Relaxed structures from a DFT study of Mn on Ag's site at the 1/2⟨110⟩ edge dislocation in Ag (Fm-3m)

They can include metastable forms and reference structures, such as a clean host or a free molecule. Learned potentials proposed many of the starting structures, and made any amorphous part.

The defect in the dipole's cell (Ag743Mn, net moment 4.1 μB), relaxed in PBEsol with the first 496 atoms held:
744
Lattice="44.7243 0 0 0.0742 28.0606 2.4825 0 0 9.93" pbc="T T T"
Ag 2.851 1.278 0.74
Ag 17.828 1.309 0.727
Ag 5.831 1.37 0.713
Ag 8.823 1.406 0.7
Ag 11.834 1.407 0.698
Ag 14.84 1.382 0.706
Ag 26.768 0.944 0.816
Ag 29.738 0.881 0.825
Ag 32.713 0.858 0.827
Ag 35.686 0.871 0.828
Ag 38.652 0.923 0.821
Ag 41.619 1.02 0.801
Ag 23.794 1.052 0.793
Ag 44.594 1.149 0.772
Ag 20.813 1.187 0.76
Ag 2.205 8.219 0.763
Ag 18.615 8.267 0.823
Ag 4.942 8.344 0.886
Ag 15.89 8.344 0.969
Ag 7.666 8.354 1.034
Ag 10.408 8.318 1.119
Ag 13.159 8.323 1.093
Ag 7.291 3.689 1.427
Ag 10.323 3.689 1.405
Ag 13.361 3.683 1.412
Ag 16.388 3.652 1.448
Ag 22.384 3.413 1.539
Ag 1.283 3.509 1.516
Ag 19.396 3.549 1.497
Ag 4.277 3.631 1.471
Ag 28.304 3.215 1.581
Ag 31.247 3.175 1.585
Ag 34.188 3.17 1.587
Ag 37.128 3.201 1.586
Ag 25.353 3.294 1.567
Ag 40.073 3.27 1.574
Ag 43.03 3.377 1.551
Ag 42.62 10.367 1.566
Ag 0.684 10.513 1.605
Ag 3.462 10.659 1.667
Ag 6.243 10.733 1.748
Ag 17.342 10.686 1.708
Ag 42.49 17.479 1.653
Ag 0.55 17.631 1.697
Ag 3.353 17.748 1.724
Ag 6.171 17.817 1.743
Ag 14.646 17.824 1.748
Ag 17.464 17.769 1.726
Ag 9.02 10.729 1.817
Ag 11.79 10.718 1.832
Ag 14.562 10.723 1.789
Ag 8.997 17.844 1.758
Ag 11.822 17.844 1.761
Ag 8.808 5.973 2.09
Ag 11.844 5.965 2.076
Ag 14.892 5.957 2.115
Ag 17.975 5.896 2.209
Ag 5.738 5.956 2.161
Ag 41.464 5.625 2.344
Ag 44.409 5.737 2.311
Ag 21.005 5.773 2.288
Ag 2.676 5.865 2.253
Ag 38.542 5.545 2.361
Ag 43.964 12.809 2.443
Ag 7.437 27.154 2.445
Ag 10.408 27.176 2.444
Ag 13.383 27.163 2.445
Ag 2.026 12.96 2.481
Ag 4.818 13.067 2.527
Ag 40.976 19.775 2.482
Ag 40.269 26.726 2.541
Ag 25.29 26.754 2.535
Ag 43.249 26.849 2.509
Ag 22.306 26.885 2.501
Ag 1.503 26.981 2.479
Ag 19.326 27.015 2.471
Ag 4.472 27.089 2.455
Ag 16.354 27.112 2.452
Ag 7.614 13.105 2.576
Ag 10.404 13.104 2.605
Ag 13.193 13.098 2.594
Ag 15.985 13.076 2.55
Ag 43.745 19.926 2.555
Ag 1.839 20.052 2.575
Ag 4.688 20.14 2.578
Ag 18.983 20.08 2.573
Ag 7.549 20.188 2.581
Ag 10.413 20.203 2.584
Ag 13.275 20.193 2.583
Ag 16.134 20.155 2.579
Ag 31.277 26.631 2.572
Ag 34.289 26.625 2.573
Ag 37.287 26.649 2.564
Ag 28.276 26.666 2.561
Ag 1.36 1.215 3.238
Ag 4.34 1.331 3.207
Ag 19.32 1.252 3.226
Ag 7.325 1.394 3.187
Ag 10.328 1.41 3.181
Ag 13.339 1.399 3.183
Ag 16.335 1.353 3.197
Ag 39.893 7.911 3.177
Ag 42.737 8.008 3.181
Ag 0.821 8.142 3.21
Ag 28.253 0.907 3.305
Ag 31.225 0.865 3.309
Ag 34.2 0.86 3.31
Ag 37.169 0.891 3.308
Ag 25.282 0.993 3.289
Ag 40.134 0.966 3.295
Ag 22.304 1.118 3.26
Ag 43.105 1.082 3.269
Ag 19.987 8.192 3.252
Ag 3.578 8.291 3.299
Ag 42.539 15.107 3.282
Ag 0.601 15.26 3.319
Ag 17.251 8.322 3.375
Ag 6.304 8.363 3.445
Ag 3.395 15.386 3.351
Ag 17.415 15.407 3.36
Ag 6.198 15.457 3.383
Ag 9.004 15.478 3.409
Ag 11.808 15.476 3.415
Ag 14.612 15.46 3.395
Ag 0.195 22.325 3.434
Ag 3.134 22.431 3.405
Ag 20.63 22.358 3.43
Ag 6.052 22.502 3.391
Ag 8.961 22.537 3.387
Ag 11.866 22.54 3.388
Ag 14.774 22.515 3.392
Ag 17.692 22.455 3.404
Ag 14.527 8.338 3.522
Ag 41.941 22.197 3.485
Ag 9.034 8.334 3.572
Ag 11.785 8.315 3.603
Ag 5.781 3.67 3.93
Ag 8.806 3.692 3.894
Ag 11.843 3.686 3.887
Ag 14.876 3.675 3.91
Ag 23.871 3.349 4.037
Ag 41.549 3.32 4.047
Ag 44.516 3.442 4.017
Ag 20.892 3.481 4.002
Ag 2.778 3.575 3.977
Ag 17.894 3.609 3.955
Ag 41.218 10.309 4.035
Ag 26.83 3.249 4.058
Ag 29.776 3.19 4.066
Ag 32.718 3.168 4.068
Ag 35.658 3.181 4.069
Ag 38.599 3.23 4.064
Ag 44.016 10.436 4.065
Ag 2.073 10.59 4.115
Ag 18.733 10.634 4.151
Ag 4.852 10.708 4.189
Ag 15.952 10.715 4.233
Ag 43.88 17.557 4.16
Ag 1.949 17.695 4.195
Ag 4.76 17.789 4.216
Ag 7.584 17.835 4.234
Ag 10.41 17.846 4.244
Ag 13.234 17.837 4.239
Ag 16.056 17.802 4.22
Ag 22.225 24.591 4.223
Ag 43.327 24.556 4.23
Ag 1.575 24.684 4.197
Ag 19.252 24.716 4.192
Ag 4.529 24.784 4.176
Ag 7.472 24.844 4.168
Ag 16.298 24.805 4.175
Ag 10.412 24.866 4.168
Ag 13.353 24.854 4.169
Ag 7.633 10.738 4.27
Ag 10.406 10.721 4.314
Ag 13.175 10.72 4.3
Ag 37.328 24.352 4.319
Ag 40.337 24.427 4.273
Ag 16.433 5.937 4.64
Ag 7.278 5.972 4.6
Ag 10.327 5.968 4.559
Ag 13.363 5.963 4.571
Ag 19.499 5.839 4.736
Ag 4.199 5.92 4.693
Ag 37.086 5.52 4.848
Ag 40.001 5.581 4.837
Ag 22.495 5.708 4.795
Ag 42.932 5.678 4.812
Ag 1.173 5.801 4.769
Ag 42.57 12.736 4.909
Ag 0.633 12.886 4.944
Ag 2.988 27.04 4.948
Ag 5.954 27.127 4.931
Ag 14.869 27.143 4.93
Ag 17.839 27.069 4.942
Ag 8.922 27.17 4.926
Ag 11.896 27.174 4.927
Ag 3.421 13.022 4.986
Ag 17.383 13.045 5.007
Ag 6.216 13.094 5.035
Ag 42.354 19.851 5.01
Ag 26.782 26.703 5.033
Ag 38.779 26.68 5.037
Ag 23.798 26.817 5.001
Ag 41.759 26.784 5.008
Ag 44.739 26.916 4.976
Ag 20.815 26.952 4.968
Ag 9.01 13.107 5.078
Ag 11.798 13.101 5.087
Ag 14.588 13.092 5.058
Ag 0.425 19.994 5.052
Ag 3.261 20.101 5.06
Ag 17.561 20.123 5.059
Ag 6.118 20.168 5.062
Ag 8.981 20.199 5.065
Ag 11.844 20.201 5.067
Ag 14.705 20.178 5.064
Ag 29.774 26.643 5.051
Ag 32.783 26.625 5.056
Ag 35.791 26.632 5.053
Ag 44.594 1.149 5.736
Ag 20.813 1.187 5.725
Ag 2.851 1.278 5.705
Ag 17.828 1.309 5.692
Ag 5.831 1.37 5.678
Ag 8.823 1.406 5.665
Ag 11.834 1.407 5.663
Ag 14.84 1.382 5.671
Ag 41.318 7.954 5.66
Ag 44.147 8.07 5.673
Ag 2.206 8.219 5.728
Ag 26.768 0.944 5.781
Ag 29.738 0.881 5.79
Ag 32.713 0.858 5.792
Ag 35.686 0.87 5.793
Ag 38.651 0.923 5.786
Ag 41.619 1.02 5.766
Ag 23.794 1.052 5.758
Ag 18.615 8.267 5.788
Ag 43.932 15.184 5.784
Ag 1.997 15.329 5.818
Ag 4.796 15.429 5.849
Ag 4.942 8.344 5.851
Ag 15.89 8.344 5.934
Ag 16.013 15.44 5.86
Ag 7.601 15.472 5.88
Ag 10.407 15.479 5.898
Ag 13.21 15.471 5.89
Ag 43.437 22.262 5.939
Ag 1.668 22.382 5.9
Ag 19.157 22.411 5.897
Ag 4.594 22.471 5.879
Ag 7.507 22.523 5.871
Ag 10.414 22.542 5.87
Ag 13.32 22.531 5.872
Ag 16.231 22.489 5.879
Ag 7.666 8.354 5.999
Ag 40.428 22.137 6.005
Ag 10.408 8.318 6.084
Ag 13.159 8.323 6.058
Ag 4.277 3.631 6.436
Ag 7.291 3.689 6.392
Ag 10.324 3.689 6.37
Ag 13.361 3.683 6.378
Ag 16.388 3.652 6.413
Ag 28.304 3.215 6.546
Ag 25.353 3.294 6.532
Ag 40.073 3.27 6.54
Ag 22.384 3.413 6.504
Ag 43.03 3.377 6.516
Ag 1.283 3.509 6.481
Ag 19.396 3.549 6.462
Ag 42.62 10.367 6.531
Ag 31.247 3.175 6.55
Ag 34.188 3.17 6.552
Ag 37.128 3.201 6.55
Ag 0.684 10.512 6.57
Ag 3.462 10.659 6.632
Ag 42.49 17.479 6.618
Ag 8.942 24.859 6.65
Ag 6.243 10.733 6.713
Ag 17.343 10.687 6.673
Ag 0.55 17.631 6.662
Ag 3.353 17.748 6.689
Ag 6.171 17.817 6.708
Ag 8.997 17.844 6.723
Ag 11.822 17.844 6.725
Ag 14.646 17.824 6.713
Ag 17.464 17.769 6.691
Ag 41.834 24.489 6.733
Ag 0.092 24.622 6.695
Ag 3.054 24.738 6.667
Ag 20.736 24.657 6.689
Ag 6.001 24.819 6.653
Ag 14.825 24.834 6.654
Ag 17.773 24.765 6.664
Ag 11.883 24.864 6.651
Ag 9.02 10.73 6.781
Ag 11.79 10.718 6.797
Ag 14.563 10.723 6.754
Ag 38.835 24.379 6.779
Ag 11.843 5.965 7.041
Ag 5.738 5.956 7.126
Ag 8.807 5.973 7.055
Ag 14.893 5.957 7.08
Ag 2.676 5.865 7.218
Ag 17.974 5.896 7.174
Ag 38.542 5.546 7.326
Ag 41.464 5.625 7.309
Ag 44.409 5.737 7.276
Ag 21.005 5.773 7.252
Ag 43.964 12.809 7.408
Ag 2.026 12.96 7.446
Ag 40.976 19.775 7.447
Ag 1.503 26.981 7.444
Ag 19.326 27.015 7.436
Ag 4.472 27.089 7.42
Ag 16.354 27.112 7.416
Ag 7.437 27.154 7.41
Ag 10.408 27.176 7.409
Ag 13.383 27.163 7.411
Ag 4.818 13.067 7.492
Ag 7.614 13.105 7.541
Ag 15.985 13.076 7.515
Ag 43.745 19.926 7.52
Ag 1.839 20.052 7.54
Ag 4.688 20.14 7.543
Ag 18.983 20.08 7.538
Ag 7.549 20.188 7.546
Ag 10.413 20.203 7.549
Ag 13.275 20.193 7.548
Ag 16.134 20.155 7.544
Ag 31.277 26.631 7.537
Ag 34.289 26.625 7.538
Ag 37.287 26.649 7.529
Ag 28.276 26.666 7.526
Ag 40.269 26.726 7.506
Ag 25.29 26.754 7.5
Ag 43.249 26.849 7.474
Ag 22.306 26.885 7.466
Ag 10.404 13.104 7.57
Ag 13.192 13.098 7.559
Ag 10.327 1.41 8.146
Ag 13.339 1.398 8.148
Ag 39.893 7.911 8.141
Ag 42.737 8.008 8.146
Ag 22.304 1.118 8.225
Ag 43.105 1.082 8.234
Ag 1.36 1.215 8.203
Ag 4.34 1.331 8.172
Ag 19.32 1.252 8.191
Ag 7.325 1.394 8.152
Ag 16.335 1.353 8.162
Ag 0.821 8.142 8.175
Ag 19.987 8.192 8.217
Ag 42.539 15.107 8.247
Ag 28.253 0.907 8.27
Ag 31.225 0.865 8.274
Ag 34.2 0.86 8.275
Ag 37.169 0.891 8.273
Ag 25.282 0.993 8.254
Ag 40.134 0.966 8.26
Ag 3.578 8.291 8.264
Ag 17.251 8.322 8.34
Ag 0.601 15.26 8.284
Ag 3.395 15.386 8.316
Ag 17.414 15.407 8.325
Ag 6.198 15.457 8.348
Ag 6.304 8.363 8.41
Ag 9.004 15.478 8.374
Ag 11.808 15.476 8.38
Ag 14.612 15.46 8.36
Ag 41.941 22.198 8.45
Ag 0.196 22.325 8.399
Ag 3.134 22.43 8.37
Ag 20.63 22.358 8.395
Ag 6.052 22.502 8.356
Ag 8.961 22.537 8.352
Ag 11.866 22.54 8.353
Ag 14.774 22.515 8.357
Ag 17.692 22.455 8.369
Ag 9.034 8.333 8.537
Ag 14.527 8.338 8.487
Ag 11.785 8.315 8.568
Ag 2.778 3.575 8.942
Ag 17.894 3.609 8.92
Ag 5.782 3.67 8.895
Ag 8.805 3.692 8.86
Ag 11.843 3.686 8.852
Ag 14.877 3.675 8.874
Ag 26.83 3.249 9.023
Ag 29.776 3.19 9.031
Ag 32.718 3.168 9.033
Ag 35.658 3.181 9.034
Ag 38.599 3.23 9.029
Ag 23.871 3.349 9.002
Ag 41.55 3.319 9.012
Ag 44.516 3.442 8.982
Ag 20.893 3.481 8.967
Ag 41.218 10.309 9
Ag 44.016 10.436 9.03
Ag 2.073 10.59 9.08
Ag 18.732 10.634 9.116
Ag 43.88 17.557 9.124
Ag 4.529 24.783 9.141
Ag 7.472 24.844 9.133
Ag 16.298 24.805 9.14
Ag 10.413 24.866 9.133
Ag 13.353 24.854 9.134
Ag 4.852 10.708 9.154
Ag 7.633 10.737 9.235
Ag 15.952 10.715 9.198
Ag 1.949 17.695 9.159
Ag 4.761 17.789 9.18
Ag 7.584 17.835 9.198
Ag 10.41 17.847 9.208
Ag 13.234 17.837 9.203
Ag 16.056 17.802 9.184
Ag 40.337 24.427 9.238
Ag 22.225 24.591 9.188
Ag 43.327 24.556 9.195
Ag 1.575 24.684 9.162
Ag 19.252 24.716 9.157
Ag 10.405 10.721 9.279
Ag 13.175 10.721 9.265
Ag 37.328 24.352 9.284
Ag 10.328 5.968 9.524
Ag 13.363 5.963 9.535
Ag 16.434 5.937 9.606
Ag 7.278 5.973 9.566
Ag 1.173 5.801 9.734
Ag 19.5 5.839 9.701
Ag 4.199 5.92 9.658
Ag 37.086 5.52 9.813
Ag 40.001 5.581 9.802
Ag 22.495 5.708 9.76
Ag 42.932 5.678 9.777
Ag 42.57 12.736 9.874
Ag 0.633 12.886 9.909
Ag 44.739 26.916 9.94
Ag 2.988 27.04 9.912
Ag 20.815 26.952 9.932
Ag 5.954 27.127 9.895
Ag 14.869 27.143 9.894
Ag 17.839 27.069 9.906
Ag 8.921 27.17 9.89
Ag 11.896 27.174 9.892
Ag 3.421 13.022 9.951
Ag 17.383 13.045 9.972
Ag 6.216 13.094 10
Ag 9.01 13.106 10.043
Ag 14.588 13.092 10.023
Ag 42.354 19.851 9.974
Ag 0.425 19.994 10.016
Ag 3.261 20.101 10.024
Ag 17.561 20.123 10.023
Ag 6.118 20.168 10.026
Ag 8.981 20.199 10.029
Ag 11.844 20.201 10.031
Ag 14.705 20.178 10.028
Ag 29.774 26.643 10.015
Ag 32.783 26.625 10.02
Ag 35.791 26.632 10.017
Ag 26.782 26.703 9.997
Ag 38.779 26.68 10.001
Ag 23.798 26.817 9.965
Ag 41.759 26.784 9.972
Ag 11.798 13.101 10.052
Ag 41.318 7.954 10.625
Ag 44.147 8.07 10.638
Ag 43.932 15.184 10.748
Ag 1.997 15.329 10.782
Ag 4.796 15.429 10.813
Ag 16.014 15.439 10.824
Ag 7.601 15.472 10.844
Ag 4.595 22.471 10.843
Ag 7.507 22.523 10.835
Ag 10.414 22.542 10.834
Ag 13.32 22.531 10.836
Ag 16.231 22.489 10.843
Ag 10.406 15.479 10.862
Ag 13.21 15.471 10.854
Ag 43.437 22.262 10.903
Ag 1.668 22.382 10.864
Ag 19.158 22.411 10.861
Ag 40.428 22.137 10.969
Ag 3.054 24.739 11.631
Ag 6.002 24.819 11.617
Ag 14.825 24.834 11.618
Ag 17.773 24.765 11.628
Ag 8.943 24.859 11.614
Ag 11.883 24.864 11.615
Ag 38.835 24.379 11.743
Ag 41.834 24.489 11.697
Ag 0.092 24.622 11.659
Ag 20.736 24.657 11.653
Ag 21.371 8.113 0.733
Ag 28.519 10.229 1.527
Ag 31.338 10.2 1.511
Ag 34.164 10.188 1.51
Ag 36.99 10.206 1.524
Ag 39.812 10.262 1.542
Ag 25.703 10.289 1.552
Ag 22.903 10.407 1.586
Ag 20.121 10.562 1.635
Ag 39.711 17.345 1.584
Ag 25.838 17.37 1.587
Ag 23.058 17.514 1.652
Ag 20.27 17.664 1.696
Ag 32.773 19.716 2.15
Ag 30.028 19.691 2.206
Ag 35.519 19.689 2.205
Ag 23.973 5.65 2.331
Ag 29.958 12.589 2.339
Ag 32.762 12.555 2.337
Ag 35.564 12.558 2.349
Ag 27.303 19.693 2.348
Ag 38.246 19.674 2.345
Ag 29.819 5.513 2.362
Ag 32.725 5.493 2.365
Ag 35.632 5.503 2.366
Ag 26.906 5.563 2.353
Ag 27.154 12.609 2.385
Ag 38.371 12.589 2.379
Ag 24.358 12.707 2.422
Ag 41.173 12.673 2.411
Ag 21.568 12.853 2.458
Ag 18.779 12.996 2.5
Ag 24.573 19.805 2.481
Ag 21.803 19.96 2.551
Ag 31.364 14.937 3.134
Ag 34.156 14.928 3.149
Ag 31.307 7.84 3.168
Ag 34.17 7.833 3.17
Ag 25.596 7.933 3.179
Ag 28.448 7.871 3.172
Ag 37.033 7.855 3.174
Ag 22.769 8.043 3.196
Ag 36.95 14.932 3.188
Ag 25.794 15.013 3.239
Ag 28.592 14.95 3.176
Ag 39.748 14.985 3.237
Ag 23.003 15.145 3.288
Ag 20.213 15.297 3.324
Ag 23.609 22.23 3.48
Ag 26.657 22.116 3.568
Ag 38.895 22.091 3.57
Ag 29.736 22.067 3.652
Ag 32.777 22.067 3.68
Ag 35.818 22.059 3.653
Ag 32.77 17.313 3.923
Ag 35.541 17.299 3.95
Ag 27.109 10.249 4.022
Ag 29.928 10.208 3.999
Ag 32.751 10.189 3.992
Ag 35.576 10.194 3.999
Ag 38.402 10.229 4.015
Ag 27.225 17.328 4.03
Ag 30.001 17.311 3.958
Ag 38.32 17.308 4.024
Ag 24.302 10.342 4.05
Ag 21.511 10.483 4.09
Ag 24.445 17.437 4.105
Ag 41.101 17.404 4.103
Ag 21.665 17.593 4.159
Ag 18.869 17.723 4.194
Ag 31.26 24.348 4.346
Ag 34.299 24.343 4.347
Ag 28.232 24.368 4.315
Ag 25.219 24.456 4.268
Ag 31.398 19.714 4.648
Ag 34.149 19.708 4.646
Ag 28.364 5.533 4.841
Ag 31.273 5.499 4.846
Ag 34.179 5.493 4.849
Ag 25.442 5.601 4.827
Ag 28.557 12.588 4.845
Ag 31.358 12.565 4.818
Ag 34.161 12.556 4.823
Ag 36.967 12.568 4.845
Ag 28.662 19.687 4.756
Ag 36.885 19.672 4.752
Ag 39.773 12.623 4.878
Ag 25.756 12.652 4.887
Ag 22.962 12.776 4.922
Ag 25.94 19.736 4.902
Ag 39.609 19.71 4.901
Ag 20.175 12.93 4.961
Ag 23.194 19.885 5.007
Ag 20.398 20.025 5.048
Ag 32.765 14.932 5.63
Ag 35.552 14.927 5.649
Ag 29.877 7.849 5.653
Ag 32.738 7.832 5.652
Ag 35.601 7.841 5.655
Ag 27.02 7.895 5.658
Ag 38.464 7.878 5.658
Ag 24.178 7.983 5.667
Ag 21.371 8.113 5.698
Ag 29.979 14.938 5.652
Ag 38.35 14.95 5.695
Ag 27.188 14.972 5.701
Ag 41.145 15.039 5.743
Ag 24.397 15.072 5.749
Ag 21.608 15.223 5.789
Ag 18.815 15.359 5.824
Ag 22.113 22.297 5.933
Ag 25.124 22.166 6.001
Ag 28.2 22.085 6.099
Ag 37.353 22.066 6.101
Ag 31.26 22.069 6.156
Ag 34.293 22.062 6.155
Ag 31.386 17.311 6.419
Ag 34.155 17.308 6.411
Ag 28.518 10.224 6.491
Ag 31.339 10.196 6.475
Ag 34.163 10.189 6.477
Ag 36.99 10.207 6.489
Ag 25.704 10.29 6.519
Ag 39.812 10.263 6.507
Ag 28.614 17.309 6.477
Ag 36.93 17.296 6.466
Ag 39.712 17.345 6.548
Ag 22.904 10.407 6.55
Ag 20.122 10.562 6.6
Ag 25.834 17.372 6.552
Ag 23.056 17.515 6.618
Ag 20.269 17.664 6.661
Ag 23.72 24.52 6.726
Ag 32.78 24.346 6.833
Ag 35.815 24.341 6.818
Ag 26.722 24.403 6.775
Ag 29.744 24.353 6.818
Ag 32.773 19.718 7.115
Ag 30.027 19.699 7.173
Ag 35.52 19.69 7.171
Ag 29.819 5.512 7.328
Ag 32.725 5.493 7.331
Ag 35.632 5.503 7.331
Ag 26.906 5.563 7.319
Ag 23.973 5.65 7.296
Ag 29.958 12.569 7.312
Ag 32.758 12.559 7.301
Ag 35.564 12.558 7.314
Ag 38.37 12.589 7.344
Ag 27.302 19.698 7.313
Ag 38.247 19.675 7.31
Ag 27.158 12.613 7.351
Ag 24.358 12.707 7.387
Ag 41.173 12.673 7.376
Ag 21.569 12.853 7.424
Ag 24.573 19.805 7.447
Ag 18.78 12.996 7.465
Ag 21.802 19.96 7.516
Ag 31.307 7.841 8.134
Ag 34.17 7.832 8.135
Ag 25.595 7.932 8.144
Ag 28.448 7.871 8.138
Ag 37.033 7.855 8.139
Ag 31.364 14.932 8.135
Ag 34.156 14.928 8.121
Ag 22.769 8.043 8.16
Ag 28.592 14.947 8.176
Ag 36.95 14.932 8.152
Ag 25.792 15.013 8.212
Ag 39.747 14.985 8.203
Ag 23.002 15.145 8.252
Ag 20.213 15.297 8.29
Ag 23.609 22.23 8.445
Ag 26.656 22.117 8.533
Ag 38.896 22.092 8.535
Ag 29.735 22.068 8.619
Ag 32.776 22.066 8.645
Ag 35.818 22.06 8.619
Ag 30.001 17.292 8.933
Ag 32.772 17.316 8.888
Ag 35.541 17.299 8.915
Ag 29.928 10.211 8.967
Ag 32.75 10.191 8.957
Ag 35.576 10.195 8.964
Ag 38.401 10.229 8.98
Ag 24.302 10.342 9.016
Ag 27.11 10.252 8.987
Ag 27.222 17.333 8.994
Ag 38.321 17.309 8.989
Ag 21.511 10.483 9.055
Ag 24.444 17.437 9.071
Ag 41.102 17.404 9.068
Ag 21.664 17.594 9.124
Ag 18.868 17.723 9.16
Ag 25.218 24.456 9.233
Ag 31.26 24.347 9.312
Ag 34.298 24.342 9.312
Ag 28.231 24.368 9.281
Ag 31.397 19.709 9.613
Ag 34.149 19.71 9.612
Ag 28.664 19.682 9.72
Ag 36.885 19.672 9.717
Ag 28.364 5.534 9.806
Ag 31.273 5.5 9.811
Ag 34.178 5.494 9.814
Ag 25.443 5.602 9.792
Ag 28.565 12.604 9.817
Ag 31.351 12.581 9.792
Ag 34.158 12.557 9.787
Ag 36.966 12.569 9.811
Ag 39.772 12.623 9.842
Ag 25.759 12.653 9.851
Ag 22.964 12.777 9.888
Ag 20.176 12.93 9.925
Ag 25.94 19.739 9.869
Ag 39.609 19.71 9.867
Ag 23.194 19.886 9.972
Ag 20.398 20.025 10.013
Ag 32.737 7.835 10.616
Ag 35.602 7.84 10.619
Ag 27.021 7.898 10.623
Ag 29.877 7.852 10.618
Ag 38.465 7.878 10.623
Ag 24.177 7.982 10.632
Mn 29.979 14.938 10.617
Ag 32.743 14.931 10.595
Ag 35.553 14.926 10.614
Ag 38.35 14.95 10.66
Ag 27.21 14.97 10.663
Ag 41.146 15.039 10.708
Ag 24.396 15.072 10.714
Ag 21.607 15.223 10.754
Ag 18.814 15.359 10.789
Ag 22.112 22.297 10.898
Ag 25.121 22.168 10.967
Ag 28.199 22.081 11.063
Ag 31.259 22.065 11.121
Ag 34.295 22.063 11.121
Ag 37.353 22.066 11.065
Ag 28.621 17.292 11.433
Ag 31.38 17.293 11.378
Ag 34.152 17.306 11.377
Ag 36.928 17.295 11.43
Ag 26.723 24.401 11.74
Ag 23.719 24.522 11.691
Ag 32.779 24.344 11.798
Ag 35.816 24.342 11.783
Ag 29.744 24.351 11.782
